Calculated properties

Within r2SCAN+D4, Bi2O3 in C2/m is found to have a modulus of elasticity in shear of 26 GPa and a modulus of elasticity of 69 GPa. Experiment gives Bi2O3 (β (tetragonal)) a Young's modulus of 90 GPa (490 nm film on fused quartz, (021) oriented, nanoindentation).

Sm2IrB3 in P6/mmm was studied in DFT (r2SCAN), where its modulus of elasticity in shear equals 56 GPa and its modulus of elasticity equals 148 GPa.

crednerite (CuMnO2) was studied in DFT (r2SCAN), where its modulus of elasticity in shear equals 45 GPa and its modulus of elasticity equals 121 GPa.

Bi12GaO20 in I23 was studied in DFT (r2SCAN), where its modulus of elasticity in shear equals 29 GPa and its modulus of elasticity equals 74 GPa.

Within DFT (r2SCAN), TiFeOs2Al2 in P-3m1 is found to have a modulus of elasticity in shear of 96 GPa and a modulus of elasticity of 249 GPa.

Within DFT (r2SCAN), FeNiSb in F-43m is found to have a modulus of elasticity in shear of 49 GPa and a modulus of elasticity of 129 GPa.

WMoCo2B2 in Pmn2_1 was studied in DFT (r2SCAN), where its modulus of elasticity in shear equals 205 GPa and its modulus of elasticity equals 513 GPa.

Within DFT (r2SCAN), Ta3Ru5B2 in P4/mbm is found to have a modulus of elasticity in shear of 173 GPa and a modulus of elasticity of 437 GPa.

Within DFT (r2SCAN), NaLa3GeSe3 in I4132 is found to have a modulus of elasticity in shear of 31 GPa and a modulus of elasticity of 77 GPa.

Within DFT (r2SCAN), Cs4NiPtAs4 in Pnnm is found to have a modulus of elasticity in shear of 10 GPa and a modulus of elasticity of 25 GPa.

LiMgCuAl in F-43m was studied in DFT-PBEsol, where its modulus of elasticity in shear equals 51 GPa and its modulus of elasticity equals 123 GPa.

Within DFT (r2SCAN), Nb5Se2S2 in P42/n is found to have a modulus of elasticity in shear of 54 GPa and a modulus of elasticity of 142 GPa.

AgRh2O4 in R-3m was studied in r2SCAN+rVV10, where its modulus of elasticity in shear equals 38 GPa and its modulus of elasticity equals 103 GPa.

SrZr2N3 in P-3m1 was studied in DFT (r2SCAN), where its modulus of elasticity in shear equals 134 GPa and its modulus of elasticity equals 325 GPa.

Zr3GaN in Cmcm was studied in DFT (r2SCAN), where its modulus of elasticity in shear equals 97 GPa and its modulus of elasticity equals 241 GPa.

CaNdAlO4 in Cmmm was studied in DFT (r2SCAN), where its modulus of elasticity in shear equals 107 GPa and its modulus of elasticity equals 266 GPa.